First-principles data

formula & symmetry & case & method & result \\
\hline
CsHf$_6$O$_2$(CN$_2$)$_3$F$_{15}$ & #156 & - & DFT (r2SCAN) & ΔE$_f$ -2.90 eV per atom \\
CdZn$_3$BiSb$_7$ & #4 & temperature: 600, bands: hse06, carriers: electrons, doping: 19 & AMSET without the carriers' screening of phonons (r2SCAN's bands fitted to HSE06's, with spin-orbit coupling) & intrinsic electron–polar-phonon scattering rate at 600 K 15.1 per ps; AMSET thermopower at n = 10¹⁹ cm⁻³ and T = 600 K -378 μV K⁻¹ \\
Li$_2$PtS$_2$ & #71 & - & r2SCAN+rVV10 & magnetic moment per atom 0.00 Bohr magnetons per atom \\
half-Heusler YPdBi & #216 & (310)-oriented surface & DFT (r2SCAN) & γ$_{surf}$ 1.14 J/m2 \\
alpha-PrIr2Si2 & - & - & Meep, on r2SCAN & image contrast of the mask's dense lines 96.7 %; mask-induced best-focus difference between two pitches 5.5 nm \\
TiTaO$_4$ & #35 & (010)-oriented surface & DFT-PBEsol & WF 4.32 eV \\
Ga$_3$AlSe$_4$ & #156 & - & r2SCAN with the gap of HSE06, with independent particles & k$_{film}$(248 nm) 1.71; film refractive index at 248 nm 3.55 \\
Al$_2$WCl$_2$ & #139 & - & DFT (r2SCAN) & volume per atom 19.9 Å³/atom \\